Simulation summary

Na3POS3 (Cmc21, No. 36), neutral native P interstitial, 32-site supercell by HSE06 hybrid DFT => computed widest gap near the Fermi level 1.846 eV, computed gap between filled and empty levels 1.846 eV, net spin moment of the cell 1 μB, largest spin moment on one atom 0.250 μB
Ag3BrI2 (Cm) by HSE06 hybrid DFT => computed widest gap near the Fermi level 2.415 eV, computed gap between filled and empty levels 2.415 eV
CuGaW2O8 (C2/c), P substituting for O (next to 1 Cu and 2 W), 1 in 32 by HISS => computed widest gap near the Fermi level 1.687 eV, computed gap between filled and empty levels 1.687 eV, net spin moment of the cell 1 μB, largest spin moment on one atom 0.430 μB
BeCd4S5 (I-4) by DSH => computed widest gap near the Fermi level 2.976 eV, computed gap between filled and empty levels 2.976 eV